{"formula": "Yb-doped tetragonal (P42/nmc) ZrO2 with Yb on 12.5% of cation sites and compensating vacancies on 3.12% of O sites", "case": "stress-free, one quasi-random Zr28Yb4O62 cell", "xc": "LDA", "remark": "the same calculation in r2SCAN+rVV10 missed its lab check", "energy relative to the polar orthorhombic Pca2_1 phase [meV per formula unit]": -56.6}
{"formula": "Hf0.5Zr0.5O2:La,Ge (P21/c monoclinic), La on 12.5% and Ge on 6.25% of cation sites, compensating vacancies on 3.12% of O sites", "case": "stress-free, one quasi-random Hf13Zr13La4Ge2O62 cell", "xc": "HSE06 on r2SCAN+rVV10 geometries", "remark": "not checked against measurements", "energy relative to the polar orthorhombic Pca2_1 phase [meV per formula unit]": 3.3}
{"formula": "Dy-doped antipolar orthorhombic Pbca Hf0.5Zr0.5O2 with 12.5% Dy on the cation sites and 3.12% charge-compensating O vacancies on the O sites", "case": "stress-free, one quasi-random Hf14Zr14Dy4O62 cell", "xc": "r2SCAN", "remark": "not checked against measurements", "energy relative to the polar orthorhombic Pca2_1 phase [meV per formula unit]": -0.2}
{"formula": "antipolar orthorhombic HfO2 (space group Pbca) in which yttrium and cerium substitute for 6.25% and 3.12% of the cations, respectively, and 1.56% of the oxygen sites are left empty to compensate", "case": "stress-free, one quasi-random Hf29Y2CeO63 cell", "xc": "HSE06 on r2SCAN+rVV10 geometries", "remark": "not checked against measurements", "energy relative to the polar orthorhombic Pca2_1 phase [meV per formula unit]": -4.6}
{"formula": "cation-anion co-doped m-ZrO2 (P21/c), Sc on 12.5% of cation sites, F on 6.25% of anion sites", "case": "stress-free, one quasi-random Zr28Sc4O60F4 cell", "xc": "HSE06 on r2SCAN+rVV10 geometries", "remark": "not checked against measurements", "energy relative to the polar orthorhombic Pca2_1 phase [meV per formula unit]": -62.0}
{"formula": "Cd-doped tetragonal (P42/nmc) ZrO2 with Cd on 6.25% of cation sites and compensating vacancies on 3.12% of O sites", "case": "stress-free, one quasi-random Zr30Cd2O62 cell", "xc": "LDA", "remark": "the same calculation in r2SCAN+rVV10 missed its lab check", "energy relative to the polar orthorhombic Pca2_1 phase [meV per formula unit]": -25.2}
{"formula": "Hf0.5Zr0.5O2:Gd,F (antipolar Pbca, Gd = 6.25% of cations, F = 3.12% of anions)", "case": "stress-free, one quasi-random Hf15Zr15Gd2O62F2 cell", "xc": "r2SCAN+rVV10", "remark": "not checked against measurements", "energy relative to the polar orthorhombic Pca2_1 phase [meV per formula unit]": -13.9}
{"formula": "P21/c HfO2 with 6.25% of the cations replaced by Ni, charge-balanced by O vacancies at 3.12% site concentration", "case": "stress-free, one quasi-random Hf30Ni2O62 cell", "xc": "r2SCAN", "remark": "not checked against measurements", "energy relative to the polar orthorhombic Pca2_1 phase [meV per formula unit]": -62.7}
{"formula": "antipolar orthorhombic (Pbca) ZrO2 with Ce on 12.5% of the cation sites, with the dopants filling adjacent cation planes in turn, normal to the polar phase's a axis", "case": "stress-free, Zr28Ce4O64 cell", "xc": "r2SCAN+rVV10", "remark": "not checked against measurements", "energy relative to the polar orthorhombic Pca2_1 phase [meV per formula unit]": -9.2}
{"formula": "monoclinic (P21/c) ZrO2 with Al on 12.5% of the cation sites, Ti on 6.25% of the cation sites and compensating vacancies on 3.12% of the O sites", "case": "stress-free, one quasi-random Zr26Al4Ti2O62 cell", "xc": "r2SCAN+rVV10", "remark": "not checked against measurements", "energy relative to the polar orthorhombic Pca2_1 phase [meV per formula unit]": -41.6}
{"formula": "tellurium-doped Hf0.5Zr0.5O2, monoclinic P21/c polymorph, 3.12% cation-site doping", "case": "stress-free, one quasi-random Zr16Hf15TeO64 cell", "xc": "r2SCAN", "remark": "not checked against measurements", "energy relative to the polar orthorhombic Pca2_1 phase [meV per formula unit]": -56.9}
{"formula": "P21/c Hf0.5Zr0.5O2 with 18.8% of the cations replaced by Fe, charge-balanced by O vacancies at 4.69% site concentration", "case": "stress-free, one quasi-random Hf13Zr13Fe6O61 cell", "xc": "PBEsol", "remark": "not checked against measurements; an electronic state is unsure", "energy relative to the polar orthorhombic Pca2_1 phase [meV per formula unit]": -66.1}
{"formula": "P21/c HfO2 with 6.25% of the cations replaced by Al, charge-balanced by O vacancies at 1.56% site concentration", "case": "stress-free, one quasi-random Hf30Al2O63 cell", "xc": "r2SCAN", "remark": "not checked against measurements", "energy relative to the polar orthorhombic Pca2_1 phase [meV per formula unit]": -59.0}
{"formula": "La/Ta co-doped tetragonal HfO2 (P42/nmc) with 6.25% La and 6.25% Ta on the cation sites", "case": "stress-free, one quasi-random Hf28La2Ta2O64 cell", "xc": "LDA", "remark": "the same calculation in r2SCAN+rVV10 missed its lab check; the tetragonal cell is distorted, and is tetragonal only on average", "energy relative to the polar orthorhombic Pca2_1 phase [meV per formula unit]": 34.4}
{"formula": "non-polar orthorhombic (Pbcn) Hf0.5Zr0.5O2 with Sc on 6.25% of the cation sites, compensating vacancies on 1.56% of the O sites and uncompensated vacancies on 1.56% of the O sites", "case": "stress-free, one quasi-random Hf15Zr15Sc2O62 cell", "xc": "HSE06 on r2SCAN+rVV10 geometries", "remark": "not checked against measurements; an electronic state is unsure", "energy relative to the polar orthorhombic Pca2_1 phase [meV per formula unit]": 56.0}
{"formula": "HfO2 + 3.12 at.% In + 3.12 at.% Nb (cation basis), orthorhombic Pbca, antipolar", "case": "stress-free, one quasi-random Hf30InNbO64 cell", "xc": "LDA", "remark": "not checked against measurements", "energy relative to the polar orthorhombic Pca2_1 phase [meV per formula unit]": -18.8}
{"formula": "Sc/Nb co-doped tetragonal HfO2 (P42/nmc) with 6.25% Sc and 6.25% Nb on the cation sites", "case": "stress-free, one quasi-random Hf28Sc2Nb2O64 cell", "xc": "PBEsol", "remark": "the same calculation in r2SCAN+rVV10 missed its lab check", "energy relative to the polar orthorhombic Pca2_1 phase [meV per formula unit]": 64.5}
{"formula": "P21/c HfO2 with 18.8% of the cations replaced by Ga, charge-balanced by O vacancies at 4.69% site concentration", "case": "stress-free, one quasi-random Hf26Ga6O61 cell", "xc": "LDA", "remark": "not checked against measurements", "energy relative to the polar orthorhombic Pca2_1 phase [meV per formula unit]": -70.1}
{"formula": "In-doped antipolar orthorhombic Pbca HfO2 with 6.25% In on the cation sites and 1.56% charge-compensating O vacancies on the O sites", "case": "stress-free, one quasi-random Hf30In2O63 cell", "xc": "r2SCAN+rVV10", "remark": "not checked against measurements", "energy relative to the polar orthorhombic Pca2_1 phase [meV per formula unit]": -15.5}
{"formula": "antipolar orthorhombic (Pbca) HfO2 with Ti on 9.38% of the cation sites", "case": "stress-free, one quasi-random Hf29Ti3O64 cell", "xc": "r2SCAN+rVV10", "remark": "not checked against measurements", "energy relative to the polar orthorhombic Pca2_1 phase [meV per formula unit]": -15.3}
{"formula": "carbon-doped ZrO2, monoclinic P21/c polymorph, 3.12% cation-site doping", "case": "stress-free, one quasi-random Zr31CO64 cell", "xc": "LDA", "remark": "not checked against measurements", "energy relative to the polar orthorhombic Pca2_1 phase [meV per formula unit]": -40.5}
{"formula": "monoclinic (P21/c) Hf0.5Zr0.5O2 with Al on 3.12% of the cation sites and F on 1.56% of the anion sites", "case": "stress-free, one quasi-random Zr16Hf15AlO63F cell", "xc": "r2SCAN", "remark": "not checked against measurements", "energy relative to the polar orthorhombic Pca2_1 phase [meV per formula unit]": -53.3}
{"formula": "Co-doped antipolar orthorhombic Pbca ZrO2 with 9.38% Co on the cation sites and 4.69% charge-compensating O vacancies on the O sites", "case": "stress-free, one quasi-random Zr29Co3O61 cell", "xc": "HSE06 on r2SCAN+rVV10 geometries", "remark": "not checked against measurements", "energy relative to the polar orthorhombic Pca2_1 phase [meV per formula unit]": -12.3}
{"formula": "monoclinic (P21/c) HfO2 with Sn on 6.25% of the cation sites and uncompensated vacancies on 1.56% of the O sites", "case": "stress-free, one quasi-random Hf30Sn2O63 cell", "xc": "r2SCAN+rVV10", "remark": "not checked against measurements", "energy relative to the polar orthorhombic Pca2_1 phase [meV per formula unit]": -32.2}